DFT results

* Li3PS4 in I-42m, (100) surface, 8.3 Å film: PW91 computed band gap 2.06 eV
* Li₆MgCl₈ Suzuki phase, neutral Cl vacancy (5-fold site), periodic cell with 30 atoms: PBE+D3 net spin moment of the cell 1 μB, largest spin moment on one atom 0.053 μB
* (100) anti-Ruddlesden–Popper Ca₄As₂O surface in I4/mmm, no. 139, 6.7-Å-thick slab: GGA-PBEsol surface energy 1.04 J/m²
* TeSO6 in R-3, neutral S-on-Te antisite, 32-atom cell: HSE06@PBE computed widest gap near the Fermi level 1.987 eV, computed gap between filled and empty levels 1.987 eV
* HfTiGeSi₃ in C2, no. 5: GGA-PBEsol volume 15.2 Å³ per atom
* MgCaO2 in R-3m, In substituting for Ca, 1 in 7: GGA-PBEsol lattice constant a 3.188 Å, lattice constant c 15.73 Å, mean distance from the doped site to its 6 nearest neighbours 2.379 Å, change in volume per atom 0.964 %
* CdZnTe₂ in P-4m2, no. 115: GGA-PBE lattice constant a 4.505 Å, lattice constant c 6.439 Å
* In₂Ga₃As₅ in Cm, no. 8, Si incorporated on the In sublattice (site 1 of 2), 1-in-6 replacement: vdW-DF-C09 (remark: doubtful: it includes the strain energy of another functional's geometry) substitution energy 0.57 eV
* CuZr₂ in C2/m, no. 12: GGA-PBEsol density of states within about 0.4 eV of the Fermi level 1.008 states/eV per atom
* ScAlN2 in P3m1, (11-20) surface, 10.0 Å film: GGA-PBE (remark: doubtful: it includes the strain energy of another functional's geometry) surface energy 1.49 J/m²
* TiPBr, neutral Br vacancy in a sheet, 36-atom cell, from the pure elements: r2SCAN+D3(BJ)-ATM (remark: doubtful: it includes the strain energy of another functional's geometry) defect formation energy 2.97 eV
* Cd2HfSiO6 in Cm: revPBE hole mass (harmonic mean over directions) 2.157 m_e